First-principles data

When a C atom (in CH3O3S; bonded to 3 H and S) of reacted MeSO3H (split into CH3O3S (on Mo) and H (on O)) on (110) surface of molybdenum with a 2×1 superstructure of oxygen in threefold hollows at half-monolayer coverage (θ = 0.89 nm⁻²) is calculated with r2SCAN ΔSCF on r2SCAN+rVV10 geometries (remark: not checked against measurements; other products may be lower; the hole is probably overscreened in this small cell), the core-level C 1s binding-energy shift (relative to C bonded to 3 H and S in gaseous MeSO3H, after adding the adsorbate-free surface's work function) is -0.83 eV and the final-state (screening) part of the C 1s shift (relative to C bonded to 3 H and S in gaseous MeSO3H, after adding the adsorbate-free surface's work function) is -1.78 eV.
We ran DFT (PBEsol) on the band of the bend of OH bonded to two Hf (the 2nd highest in wavenumber of 3 such; one mode per cell) at the reacting site after the step O-H* + SiMe3(NMe2) → O-SiMe3* + HNMe2 on hydroxylated monoclinic HfO2(001), with 7.6 bridging OH per nm² (1.1 nm² cell) (remark: such values missed their lab check in r2SCAN+rVV10; the product may have lower forms) and found that its harmonic vibrational frequency is 1135 1/cm.
When a vacancy–hydrogen defect pair (V_Ga–H_i) in InGaZnO4 (IGZO) in P2/m (cation-ordered cell, M = 1 μB at charge -1, M = 0 μB at charge -2) is calculated with HSE06 + one-dimensional multiphonon theory (remark: one charge is never the lowest (negative U); the carrier changes its orbital on the way; depends on where the coupling is taken; such values missed their lab check badly, and real capture can be far faster), the direct nonradiative multiphonon electron capture cross section at T = 300 K, initial charge state -1 is 5.3e-20 cm², the direct nonradiative multiphonon electron capture cross section at T = 150 K, initial charge state -1 is 8.3e-21 cm², the direct nonradiative multiphonon electron capture cross section at T = 450 K, initial charge state -1 is 1.2e-19 cm², the electron trapping coefficient at 300 K via direct multiphonon emission, trap charge state -1 prior to capture is 1.2e-12 cm³/s and the local Arrhenius activation energy of the electron-capture cross-section σ_n at about 300 K, trap charge -1 before capture is 0.06 eV.
We ran PBE0-D3(BJ) on gaseous Co(CO)2(NO)(NH3) and found that its Co-C bond distance, center to ligand is 1.796 Å, its min. d(Co-N) (central atom–ligand) is 1.685 Å, its maximum centre–ligand Co–N bond distance is 2.096 Å, its intrinsic atomic orbital charge on the central Co is 0.73 e and its QTAIM atomic charge q(Co) at the central atom is 0.78 e.